Calculated properties

r2SCAN predicts that S trapped at a vacancy of W in WC in P-6m2 (S next to 2 C) has a d_min(S-C) of 1.83 angstrom and an off-center displacement of S from the vacancy at the nearest ideal W site of 0.61 angstrom.